Simulation summary

formula, symmetry, case, method, remark, result
triclinic BaSiTe3, #2, electrons as charge carriers, r²SCAN+SOC, "The undoped crystal's own electrons and holes change the coefficient by 10 μV/K or more up to 10¹⁸ per cm³ at 900 K, and the second set's often at heavier doping and lower temperature too. Those values hang on the gap, and on giving electrons and holes the same relaxation time. r2SCAN usually makes a gap too narrow. HSE06 gives these bands a gap of 1.43 eV", Seebeck coefficient at 900 K (doping 1e+18 per cm³) -616 μV/K; Seebeck coefficient at 900 K (doping 1e+19 per cm³) -514 μV/K; Seebeck coefficient at 900 K (doping 1e+20 per cm³) -317 μV/K; Seebeck coefficient at 900 K (doping 1e+21 per cm³) -120 μV/K
triclinic MgGaAlTeSe3, #1, electrons as charge carriers, HSE06+SOC, -, Seebeck coefficient at 900 K (doping 1e+18 per cm³) -550 μV/K; Seebeck coefficient at 900 K (doping 1e+19 per cm³) -357 μV/K; Seebeck coefficient at 900 K (doping 1e+20 per cm³) -196 μV/K; Seebeck coefficient at 900 K (doping 1e+21 per cm³) -89 μV/K
monoclinic Ag2CdSiSeS3, #8, hole transport, HSE06+SOC, -, Seebeck coefficient at 900 K (doping 1e+18 per cm³) 718 μV/K; Seebeck coefficient at 900 K (doping 1e+19 per cm³) 519 μV/K; Seebeck coefficient at 900 K (doping 1e+20 per cm³) 322 μV/K; Seebeck coefficient at 900 K (doping 1e+21 per cm³) 140 μV/K
orthorhombic SrY2GeN4, #63, hole transport, HSE06+SOC, -, Seebeck coefficient at 900 K (doping 1e+18 per cm³) 769 μV/K; Seebeck coefficient at 900 K (doping 1e+19 per cm³) 571 μV/K; Seebeck coefficient at 900 K (doping 1e+20 per cm³) 374 μV/K; Seebeck coefficient at 900 K (doping 1e+21 per cm³) 188 μV/K
orthorhombic BaIn, #63, hole transport, r²SCAN+SOC, "The undoped crystal's own electrons and holes change the coefficient by 10 μV/K or more up to 10²¹ per cm³ at 300 K, up to 10²¹ at 600 K and up to 10²¹ at 900 K, and the second set's often at heavier doping and lower temperature too. Those values, of which some even have their sign reversed, hang on the overlap, and on giving electrons and holes the same relaxation time. r2SCAN can close a real gap. HSE06 gives these bands no gap", Seebeck coefficient at 900 K (doping 1e+18 per cm³) -12 μV/K; Seebeck coefficient at 900 K (doping 1e+19 per cm³) -12 μV/K; Seebeck coefficient at 900 K (doping 1e+20 per cm³) -10 μV/K; Seebeck coefficient at 900 K (doping 1e+21 per cm³) -2 μV/K
orthorhombic SrCu2GeSe4, #40, electrons as charge carriers, r²SCAN+SOC, "The undoped crystal's own electrons and holes change the coefficient by 10 μV/K or more up to 10¹⁸ per cm³ at 900 K, and the second set's often at heavier doping and lower temperature too. Those values hang on the gap, and on giving electrons and holes the same relaxation time. r2SCAN usually makes a gap too narrow. HSE06 gives these bands a gap of 1.70 eV", Seebeck coefficient at 900 K (doping 1e+18 per cm³) -448 μV/K; Seebeck coefficient at 900 K (doping 1e+19 per cm³) -444 μV/K; Seebeck coefficient at 900 K (doping 1e+20 per cm³) -254 μV/K; Seebeck coefficient at 900 K (doping 1e+21 per cm³) -81 μV/K
trigonal SrCd2P2, #164, hole transport, r²SCAN+SOC, -, Seebeck coefficient at 900 K (doping 1e+18 per cm³) 652 μV/K; Seebeck coefficient at 900 K (doping 1e+19 per cm³) 457 μV/K; Seebeck coefficient at 900 K (doping 1e+20 per cm³) 266 μV/K; Seebeck coefficient at 900 K (doping 1e+21 per cm³) 105 μV/K
tetragonal hafnium silicon selenide, #129, hole transport, r²SCAN+SOC, "The undoped crystal's own electrons and holes change the coefficient by 10 μV/K or more up to 10²¹ per cm³ at 300 K, up to 10²¹ at 600 K and up to 10²¹ at 900 K, and the second set's often at heavier doping and lower temperature too. Those values, of which some even have their sign reversed, hang on the overlap, and on giving electrons and holes the same relaxation time. r2SCAN can close a real gap. HSE06 gives these bands no gap", Seebeck coefficient at 900 K (doping 1e+18 per cm³) -2 μV/K; Seebeck coefficient at 900 K (doping 1e+19 per cm³) -2 μV/K; Seebeck coefficient at 900 K (doping 1e+20 per cm³) -1 μV/K; Seebeck coefficient at 900 K (doping 1e+21 per cm³) 13 μV/K
trigonal Tm2O2(CN2), #164, electrons as charge carriers, HSE06, -, Seebeck coefficient at 900 K (doping 1e+18 per cm³) -598 μV/K; Seebeck coefficient at 900 K (doping 1e+19 per cm³) -401 μV/K; Seebeck coefficient at 900 K (doping 1e+20 per cm³) -212 μV/K; Seebeck coefficient at 900 K (doping 1e+21 per cm³) -75 μV/K
orthorhombic Ba4InNbO8, #65, electrons as charge carriers, HSE06+SOC, -, Seebeck coefficient at 900 K (doping 1e+18 per cm³) -715 μV/K; Seebeck coefficient at 900 K (doping 1e+19 per cm³) -517 μV/K; Seebeck coefficient at 900 K (doping 1e+20 per cm³) -323 μV/K; Seebeck coefficient at 900 K (doping 1e+21 per cm³) -154 μV/K
rhombohedral BaSr2(PO4)2, #166, electrons as charge carriers, r²SCAN+SOC, -, Seebeck coefficient at 900 K (doping 1e+18 per cm³) -742 μV/K; Seebeck coefficient at 900 K (doping 1e+19 per cm³) -543 μV/K; Seebeck coefficient at 900 K (doping 1e+20 per cm³) -345 μV/K; Seebeck coefficient at 900 K (doping 1e+21 per cm³) -154 μV/K
low-barium disilicate, -, electrons as charge carriers, HSE06+SOC, -, Seebeck coefficient at 900 K (doping 1e+18 per cm³) -539 μV/K; Seebeck coefficient at 900 K (doping 1e+19 per cm³) -342 μV/K; Seebeck coefficient at 900 K (doping 1e+20 per cm³) -160 μV/K
trigonal CsSb(PO4)2, #147, hole transport, HSE06+SOC, -, Seebeck coefficient at 900 K (doping 1e+18 per cm³) 844 μV/K; Seebeck coefficient at 900 K (doping 1e+19 per cm³) 645 μV/K; Seebeck coefficient at 900 K (doping 1e+20 per cm³) 447 μV/K; Seebeck coefficient at 900 K (doping 1e+21 per cm³) 248 μV/K
monoclinic AgAlP2S6, #5, hole transport, HSE06+SOC, -, Seebeck coefficient at 900 K (doping 1e+18 per cm³) 738 μV/K; Seebeck coefficient at 900 K (doping 1e+19 per cm³) 540 μV/K; Seebeck coefficient at 900 K (doping 1e+20 per cm³) 345 μV/K; Seebeck coefficient at 900 K (doping 1e+21 per cm³) 162 μV/K
monoclinic LaAl3O6, #15, hole transport, HSE06+SOC, -, Seebeck coefficient at 900 K (doping 1e+18 per cm³) 780 μV/K; Seebeck coefficient at 900 K (doping 1e+19 per cm³) 582 μV/K; Seebeck coefficient at 900 K (doping 1e+20 per cm³) 384 μV/K; Seebeck coefficient at 900 K (doping 1e+21 per cm³) 191 μV/K
orthorhombic K2CuVS4, #70, hole transport, r²SCAN+SOC, "The undoped crystal's own electrons and holes change the coefficient by 10 μV/K or more up to 10¹⁸ per cm³ at 900 K, and the second set's often at heavier doping and lower temperature too. Those values hang on the gap, and on giving electrons and holes the same relaxation time. r2SCAN usually makes a gap too narrow. HSE06 gives these bands a gap of 2.29 eV", Seebeck coefficient at 900 K (doping 1e+18 per cm³) 777 μV/K; Seebeck coefficient at 900 K (doping 1e+19 per cm³) 596 μV/K; Seebeck coefficient at 900 K (doping 1e+20 per cm³) 398 μV/K; Seebeck coefficient at 900 K (doping 1e+21 per cm³) 203 μV/K
orthorhombic Bi2OS2, #36, hole transport, r²SCAN+SOC, "The undoped crystal's own electrons and holes change the coefficient by 10 μV/K or more up to 10¹⁸ per cm³ at 900 K, and the second set's often at heavier doping and lower temperature too. Those values hang on the gap, and on giving electrons and holes the same relaxation time. r2SCAN usually makes a gap too narrow. HSE06 gives these bands a gap of 1.29 eV", Seebeck coefficient at 900 K (doping 1e+18 per cm³) 602 μV/K; Seebeck coefficient at 900 K (doping 1e+19 per cm³) 460 μV/K; Seebeck coefficient at 900 K (doping 1e+20 per cm³) 268 μV/K; Seebeck coefficient at 900 K (doping 1e+21 per cm³) 110 μV/K
rocksalt strontium monoselenide, #225, hole transport, r²SCAN+SOC, -, Seebeck coefficient at 900 K (doping 1e+18 per cm³) 665 μV/K; Seebeck coefficient at 900 K (doping 1e+19 per cm³) 468 μV/K; Seebeck coefficient at 900 K (doping 1e+20 per cm³) 276 μV/K; Seebeck coefficient at 900 K (doping 1e+21 per cm³) 126 μV/K
orthorhombic BiCuSCl2, #63, hole transport, r²SCAN+SOC, "The undoped crystal's own electrons and holes change the coefficient by 10 μV/K or more up to 10¹⁹ per cm³ at 600 K and up to 10²⁰ at 900 K, and the second set's often at heavier doping and lower temperature too. Those values, of which some even have their sign reversed, hang on the gap, and on giving electrons and holes the same relaxation time. r2SCAN usually makes a gap too narrow. HSE06 gives these bands a gap of 1.26 eV", Seebeck coefficient at 900 K (doping 1e+18 per cm³) -128 μV/K; Seebeck coefficient at 900 K (doping 1e+19 per cm³) -83 μV/K; Seebeck coefficient at 900 K (doping 1e+20 per cm³) 246 μV/K; Seebeck coefficient at 900 K (doping 1e+21 per cm³) 194 μV/K
SrSi2O5, Cmce, holes, r²SCAN+SOC, -, Seebeck coefficient at 900 K (doping 1e+18 per cm³) 773 μV/K; Seebeck coefficient at 900 K (doping 1e+19 per cm³) 575 μV/K; Seebeck coefficient at 900 K (doping 1e+20 per cm³) 377 μV/K; Seebeck coefficient at 900 K (doping 1e+21 per cm³) 187 μV/K
Ca2GeO4, Pnma, electrons, r²SCAN+SOC, -, Seebeck coefficient at 900 K (doping 1e+18 per cm³) -541 μV/K; Seebeck coefficient at 900 K (doping 1e+19 per cm³) -344 μV/K; Seebeck coefficient at 900 K (doping 1e+20 per cm³) -162 μV/K
tetragonal MgAu2O4, #88, hole transport, HSE06+SOC, -, Seebeck coefficient at 900 K (doping 1e+18 per cm³) 795 μV/K; Seebeck coefficient at 900 K (doping 1e+19 per cm³) 597 μV/K; Seebeck coefficient at 900 K (doping 1e+20 per cm³) 399 μV/K; Seebeck coefficient at 900 K (doping 1e+21 per cm³) 202 μV/K
β-Sn2P2O7, P-1, holes, HSE06+SOC, "The holes are so heavy that they may hop rather than move in bands, which the calculation assumes", Seebeck coefficient at 900 K (doping 1e+18 per cm³) 762 μV/K; Seebeck coefficient at 900 K (doping 1e+19 per cm³) 564 μV/K; Seebeck coefficient at 900 K (doping 1e+20 per cm³) 365 μV/K; Seebeck coefficient at 900 K (doping 1e+21 per cm³) 172 μV/K
kesterite AgCuZnSnSe4, -, electrons as charge carriers, r²SCAN+SOC, "The undoped crystal's own electrons and holes change the coefficient by 10 μV/K or more up to 10¹⁸ per cm³ at 600 K and up to 10¹⁹ at 900 K, and the second set's often at heavier doping and lower temperature too. Those values hang on the gap, and on giving electrons and holes the same relaxation time. r2SCAN usually makes a gap too narrow. HSE06 gives these bands a gap of 0.75 eV", Seebeck coefficient at 900 K (doping 1e+18 per cm³) -94 μV/K; Seebeck coefficient at 900 K (doping 1e+19 per cm³) -129 μV/K; Seebeck coefficient at 900 K (doping 1e+20 per cm³) -137 μV/K